First-principles data

Within r²SCAN+D3(BJ), a 2D form of ordered In0.5Ga0.5Se (2L, θ = 180°, Se-over-hollow registry) (remark: doubtful) is found to have an ionization energy of 5.57 eV.
A 2D form of Cl1 Cr1 S1 was studied in r²SCAN+rVV10+SOC (remark: doubtful), where its ionization energy equals 6.98 eV.
A 2D form of At2 Pb1 (bilayer, 0° twist, At over deeper-lying At) was studied in HSE12, where its ionization energy equals 6.43 eV.
A sheet of Po2Bi2S (two layers, turned 180°, Po over Po) was studied in r²SCAN+D4, where its ionization energy equals 4.97 eV.
Within rev-vdW-DF2, a 2D form of Ga1 Se1 (180°-twisted bilayer with Se directly above non-interfacial Se) is found to have an ionization energy of 5.65 eV.
Within DFT-LDA, a 2D form of ordered GaTe0.5Se0.5 (remark: doubtful) is found to have an ionization energy of 5.30 eV.
A 2D form of B1 Se1 (parallel-stacked bilayer, Se on top of B) was studied in rVV10, where its ionization energy equals 5.54 eV.
Within r²SCAN+D4, a 2D form of Ga2 Mg2 S5 (parallel-stacked bilayer, S on top of S) is found to have an ionization energy of 5.74 eV.
Within vdW-DF3-opt1, a 2D form of Pb1 Se1 Te1 Zn1 (remark: doubtful) is found to have an ionization energy of 5.77 eV.
A 2D form of S2 Sn1 Zn1 was studied in DFT (PBEsol) (remark: doubtful), where its ionization energy equals 4.30 eV.
A 2D form of H2 S2 Sr1 (parallel-stacked bilayer, H on top of S) was studied in DFT-LDA, where its ionization energy equals 5.23 eV.
Within r²SCAN+D3(BJ), a 2D form of Hf1 S1 Se1 (parallel-stacked bilayer, Se on top of S) (remark: doubtful) is found to have an ionization energy of 6.01 eV.
Within SCAN, a 2D form of ordered AgBr0.5I0.5 (2L, θ = 180°, I-over-hollow registry) (remark: doubtful) is found to have an ionization energy of 6.33 eV.
Within TASK, a 2D form of Ca2 In2 S5 is found to have an ionization energy of 6.03 eV.
Within rVV10, a 2D form of Ni1 O2 (bilayer, 180° twist, O on top of O) is found to have an ionization energy of 8.18 eV.
Within vdW-DF3-opt2, a 2D form of P1 Si1 is found to have an ionization energy of 6.22 eV.
Within HSE12s, a 2D form of O3 Sn1 Zn1 (parallel-stacked bilayer, O on top of Zn) (remark: doubtful) is found to have an ionization energy of 6.19 eV.
A 2D form of H1 I1 Se1 Zr1 (two monolayers stacked with a 180° twist, selenium above iodine) was studied in r²SCAN+D3(BJ) (remark: doubtful), where its ionization energy equals 3.13 eV.
A 2D form of As1 Ga1 Si1 Te1 (parallel-stacked bilayer, Te on top of Te) was studied in r²SCAN+D3(BJ) (remark: doubtful), where its ionization energy equals 5.51 eV.
A 2D form of Se1 Te2 (two monolayers stacked with a 180° twist, tellurium above selenium) was studied in DFT-LDA (remark: doubtful), where its ionization energy equals 5.69 eV.
Within PBEsol+D3, a 2D form of Br2 Cd1 (bilayer, 0° twist, Br over deeper-lying Br) is found to have an ionization energy of 7.32 eV.
Within r²SCAN+D3(BJ), a sheet of SiS2 (two layers, turned 180°, S over a deeper S) is found to have an ionization energy of 6.73 eV.
A 2D form of F1 I2 La1 (parallel-stacked bilayer, I on top of I) was studied in vdW-DF-cx, where its ionization energy equals 6.50 eV.
A 2D form of ordered GeSe0.5Te0.5 was studied in DFT-LDA (remark: doubtful), where its ionization energy equals 4.31 eV.